Calculations on CH4 adsorbed on Al-terminated Al3Ta(110) precovered with 17.9 Ta per nm² (slab cell with a surface area of 1.4 nm²) with RPBE//rev-vdW-DF2 (remark: the same calculation in rev-vdW-DF2 missed its lab check on clean surfaces; it binds differently on the clean surface) yield a shift in adsorption energy vs. the clean surface (positive if weaker) of -0.01 eV.

With transition-state theory on RPBE//r²SCAN+rVV10, we obtain for the reaction H* + H* → H2(g) (recombinative desorption) at two bonded surface atoms (B-H and N-H) on otherwise clean GaN(10-10) surface (in-plane supercell area 1.32 nm²) (remark: r2SCAN+rVV10 missed its lab check on barriers) a log10(k/s⁻¹) at 700 °C of 3.8, a log10(k/s⁻¹) at 900 °C of 5.4 and a log10(k/s⁻¹) at 1100 °C of 6.6.

With optB86b-vdW on r²SCAN geometries, we obtain for a tantalum dopant on a vanadium site (Ta_V) in vanadium aluminium carbide (space group P6_3/mmc) (remark: not checked against measurements) a Ta impurity formation energy, referenced to bulk Ta and bulk V of 0.24 eV.

Calculations on one NH3 molecule in amorphous-phase GeSe2 (solute at rest in its lowest-energy site in one amorphous cell, centred 3.22 Å from the nearest atom of the solute-free host, minimum solute–host separation r(N–Ge) = 2.15 Å) with r²SCAN+rVV10 (remark: a learned potential made the glass; bonds of the glass change) yield a highest harmonic frequency of the guest (host atoms fixed) of 3460 cm^-1, a 2nd highest harmonic frequency of the guest (host atoms fixed) of 3360 cm^-1, a 3rd highest harmonic normal-mode frequency of the gas species with the glass network fixed of 3280 cm^-1, a 4th highest harmonic vibrational wavenumber of the guest in the rigid glass of 1610 cm^-1, a 5th highest harmonic vibrational wavenumber of the guest in the rigid glass of 1590 cm^-1 and a 6th highest harmonic vibrational wavenumber of the guest in the rigid glass of 1230 cm^-1.

With transition-state theory on RPBE-D3(0) on r²SCAN+rVV10 geometries, we obtain for one Si atom on free-standing graphene with a four-atom hole (one C and its three neighbours) (remark: not checked against measurements; bonds of the sheet break open; only between two bound sites, not for getting free; leaving the opening costs more; rough, by a factor of ten or more; no tunnelling) a log10 of the rate constant in s⁻¹ for crossing the barrier through the sheet from the landing site at 25 °C of -6.6 and a log10 of the rate constant in s⁻¹ for crossing the barrier through the sheet from the landing site at 400 °C of 4.1.

With DFT-r2SCAN, we obtain for wurtzite GaN with Ca on 8.33% of the cation sites and Si on 8.33% of the cation sites ((0001) film at -2% biaxial strain, one quasi-random Ga40Ca4Si4N48 cell, uniform polarization reversal through the layered hexagonal structure) (remark: not checked against measurements) a polarisation switching barrier of 616.1 meV per formula unit, an energy of the switched state referenced to the as-built state, dopants staying on the same sites of -0.4 meV per formula unit and a Ps = ΔP/2 along the c axis of 139.8 μC cm⁻².

Calculations on a Zn atom (neighbours O at 1.94, 1.96 and 2.04 Å; nearest metal Ga at 2.55 Å; 1.87 Å from the defect) at an O vacancy holding one H (charge 0; as H on metal; the missing O was bonded to 1 In, 1 Ga and 2 Zn; nearest metals Zn at 1.9 Å, Ga at 1.9 Å, Zn at 2.4 Å, In at 2.4 Å and Ga at 2.6 Å) in non-crystalline In–Ga–Zn oxide with [In]:[Ga]:[Zn] = 3:2:1 with DFT-r2SCAN (remark: not checked against measurements; a learned potential made the glass; the isotropic part lacks core polarization; this form is never the stable one in HSE06) yield an isotropic value of the ⁶⁷Zn hyperfine A tensor of 185 MHz, a principal ⁶⁷Zn hyperfine coupling constant of smallest magnitude of 170 MHz, an intermediate-magnitude principal value of the ⁶⁷Zn hyperfine tensor of 177 MHz and a ⁶⁷Zn HFC tensor principal value of greatest magnitude of 209 MHz.

With binary-encounter-Bethe (BEB) theory on G0W0 levels//ωB97X-D3(BJ), we obtain for gaseous Zr(NMe2)(OH) (name: (dimethylamido)(hydroxo)zirconium) (remark: not checked against measurements; a ground state's spin is unsure; spin-contaminated) an electron-impact total ionization cross section (TICS) at 50 eV of 16.7 Å², an electron-impact total ionization cross section (TICS) at 70 eV of 17.2 Å², an electron-impact total ionization cross section (TICS) at 100 eV of 16.5 Å², an electron-impact total ionization cross section (TICS) at 200 eV of 12.9 Å², an electron-impact total ionization cross section (TICS) at 500 eV of 7.54 Å² and an electron-impact total ionization cross section (TICS) at 1000 eV of 4.56 Å².